Computed values

r²SCAN with spin–orbit coupling gives conduction-band electrons in tetragonal Ba3In2O5Te (P4/mmm) (remark: The undoped crystal's own electrons and holes change the coefficient by 10 μV/K or more up to 10¹⁹ per cm³ at 300 K, up to 10¹⁹ at 600 K and up to 10¹⁹ at 900 K, and the second set's often at heavier doping and lower temperature too. Those values hang on the gap, and on giving electrons and holes the same relaxation time. r2SCAN usually makes a gap too narrow. HSE06 gives these bands a gap of 0.42 eV) a S at carrier concentration 1e+18 cm⁻³ and T = 600 K of -69 μV/K, a S at carrier concentration 1e+19 cm⁻³ and T = 600 K of -94 μV/K and a S at carrier concentration 1e+20 cm⁻³ and T = 600 K of -66 μV/K.

r²SCAN gives monoclinic Ag2CrV2S6 (C2/m) (remark: has imaginary modes; may be too low, without LO-TO splitting) a largest phonon frequency in the Brillouin zone of 426 cm^-1.

r²SCAN gives TiV3Ga2C2 (P3m1) a plasma energy ħω_p of 3.0 eV, an rms Fermi velocity of 0.31 ×10⁶ m/s, an Allen–Dynes logarithmically averaged phonon energy of 30 meV, an Allen–Dynes root-mean-square phonon frequency ω2 of 40 meV, a product λ⟨ω²⟩ of electron-phonon coupling strength and mean-square phonon energy of 410 meV² and a phonon energy ħω where cumulative λ(ω) reaches λ/2 of 32 meV.

r²SCAN gives monoclinic Sc4N2S3 (C2/m) (temp. 600 K) a κL of 4.3 W/(m·K), a kL (no isotope scattering) of 4.3 W/(m·K), a lattice thermal conductivity at a grain size of 100 nm of 3.3 W/(m·K), a phonon thermal diffusivity of 1.9 mm²/s, a heat capacity at constant volume (Cv) of 2.25 MJ/(m³ K) and a heat-capacity-weighted anharmonic phonon linewidth as a percentage of frequency of 2.5.

r²SCAN gives triclinic BaIn(BF4)F2 (P1) a largest component of the Pockels tensor of 5.86 pm/V, a maximum n³r of 24.0 pm/V and a max. EO figure of merit n³r/εr (εr parallel to the field) of 3.14 pm/V.

r²SCAN with spin–orbit coupling predicts that p-type transport in monoclinic LaAs2 (P21/c) (remark: The undoped crystal's own electrons and holes change the coefficient by 10 μV/K or more up to 10¹⁸ per cm³ at 300 K, up to 10¹⁹ at 600 K and up to 10²⁰ at 900 K, and the second set's often at heavier doping and lower temperature too. Those values, of which some even have their sign reversed, hang on the gap, and on giving electrons and holes the same relaxation time. r2SCAN usually makes a gap too narrow. HSE06 gives these bands a gap of 0.37 eV) has a S at carrier concentration 1e+18 cm⁻³ and T = 900 K of -29 μV/K, a S at carrier concentration 1e+19 cm⁻³ and T = 900 K of 31 μV/K, a S at carrier concentration 1e+20 cm⁻³ and T = 900 K of 221 μV/K and a S at carrier concentration 1e+21 cm⁻³ and T = 900 K of 112 μV/K.

r²SCAN gives monoclinic Ca2ZnPN (P21/m) (temp. 300 K) a 50% thermal conductivity accumulation frequency at 100 nm grain size of 87 cm^-1 and a 90% thermal conductivity accumulation frequency at 100 nm grain size of 207 cm^-1.

r²SCAN predicts that tetragonal AgSiBO4 (I-4) (remark: signs depend on the cell's orientation) has a Pockels coefficient r51 of 0.63 pm/V, a Pockels coefficient r13 of 0.49 pm/V, a Pockels coefficient r63 of 0.18 pm/V and a Pockels coefficient r41 of 0.18 pm/V.

r²SCAN gives tetragonal SrTiO3 (I4/mcm) a dimensionless Fröhlich hole–LO-phonon coupling strength of 3.2 and a Fröhlich α for electrons of 2.1.

r²SCAN with spin–orbit coupling gives holes in BaNbF7 (P21/m) (remark: The holes are so heavy that they may hop rather than move in bands, which the calculation assumes) a S at carrier concentration 1e+18 cm⁻³ and T = 300 K of 756 μV/K, a S at carrier concentration 1e+19 cm⁻³ and T = 300 K of 557 μV/K, a S at carrier concentration 1e+20 cm⁻³ and T = 300 K of 361 μV/K and a S at carrier concentration 1e+21 cm⁻³ and T = 300 K of 180 μV/K.

r²SCAN predicts that LaBiO3 (Pnma) has a highest longitudinal-optic (LO) polar mode frequency of 607 cm^-1.

r²SCAN and r²SCAN+rVV10 gives triclinic AgIn3Se5 (P1) an εs of 10.9.